First-principles data

| Compound | Space group | Case | Method | Remark | Effective mass of electrons [m₀] | observed |
|---|---|---|---|---|---|---|
| B8 magnesium telluride | - | - | HLE17 | - | 0.31 | - |
| BaSc₂Se₄O₁₂ | P1̄ | - | mBJ | doubtful | 1.87 | - |
| SrMoS₄ | I4₁/amd | +4.5% (001) biaxial strain, out-of-plane dimension fixed | GLLB-SC | - | 0.84 | - |
| C6H8Cl2N2Pd | P2/c | - | rVV10 | - | 1.64 | - |
| α-mercury(II) sulfide | - | P = 1 GPa | r2SCAN+D3(BJ) | - | 0.55 | HgS (zinc blende, F-43m) at ambient pressure: electron mass 0.05 m_e |
| Rb₂InBr₄Cl | I4mm | - | r2SCAN | - | 0.53 | - |
| Cd3Zn2Se2Te3 | R3m | +6.75% shear strain between [1-100] and [0001] | r2SCAN | - | 0.10 | - |
| Na₃GaI₄ | I4/mmm | - | r2SCAN | - | 0.30 | - |
| Ba2LaTaO6 | R-3 | +1.5% uniaxial strain along [1-100] | PBEsol | doubtful | 0.74 | - |
| Bi₂Te₃ (dibismuth tritelluride) | P3̄m1 | +2% (0001) biaxial strain, out-of-plane dimension fixed | r2SCAN+D3(BJ) | - | 0.14 | unstrained Bi2Te3 (tetradymite, R-3m): electron mass 0.58 m_e (density-of-states) |
| Al3Ga3S6TeSe2 | Cm | +3% biaxial strain in the (001) plane, other dimensions held | LDA | - | 0.23 | - |
| ordered LiMg₀.₅Zn₀.₅N | R3m | - | PBEsol+SOC | - | 0.19 | - |
| Ba₂OsN₂ | I4/mmm | - | mBEEF | - | 0.18 | - |
| C₄H₁₂F₄O₂Se₂Pb₂ | P1̄ | P = 4.5 GPa | LDA | doubtful | 0.89 | - |
| C₁₈H₁₄N₂S₄ | P2₁/c | +0.5% isotropic strain within the (100) plane | r2SCAN+D3(BJ) | doubtful | 3.24 | - |
| KAgC2N2 | R-3m | -1% uniaxial strain along [1-100] | TASK | doubtful | 1.00 | - |